α-Al2O3 [R-3c, rhombohedral], Cu interstitial paired with substitutional Ca on the Al site (Cu_i–Ca_Al), charge +2, spin 1, about C1 symmetry, nucleus: O with 4 Al at 1.90 to 2.13 Å and 1 Cu at 1.92 Å, 1.92 Å from the atom with the most spin
functional: DFT-HSE06
¹⁷O A_iso: -19.6 MHz
¹⁷O anisotropic HFCC A_aniso (A∥ = A_iso + 2A_aniso): -15.1 MHz
integrated spin magnetization in the atom's Voronoi volume: 0.159 electrons
s-projected spin magnetization within the atom's PAW sphere: 0.006 electrons
local p-channel spin population (PAW-sphere projection): 0.141 electrons

m-ZrO2, substitutional Ta on the Zr site paired with substitutional Sc on the Zr site (Ta_Zr–Sc_Zr), charge +1, spin 1/2, about C1 symmetry, nucleus: O with 3 Zr at 2.05 to 2.20 Å, 2.71 Å from the atom with the most spin
functional: PBEsol on HSE06 geometries
¹⁷O A_iso: -6.57 MHz
¹⁷O anisotropic HFCC A_aniso (A∥ = A_iso + 2A_aniso): -12.5 MHz
nuclear quadrupole coupling constant of ¹⁷O: -1.57 MHz
integrated spin magnetization in the atom's Voronoi volume: 0.080 electrons

m-HfO2, substitutional S on the O site paired with substitutional Nb on the Hf site (S_O–Nb_Hf), charge 0, spin 1/2, on the O site with 3 Hf at a mean 2.08 Å, about C1 symmetry, nucleus: O with 1 Nb at 2.11 Å and 3 Hf at 2.15 to 2.24 Å, 2.11 Å from the atom with the most spin, the lower in isotropic coupling's size of 2 such
functional: r2SCAN on HSE06 geometries
remark: in a test radical the isotropic part was over 25% off the all-electron value
¹⁷O A_iso: -2.66 MHz
¹⁷O anisotropic HFCC A_aniso (A∥ = A_iso + 2A_aniso): -3.00 MHz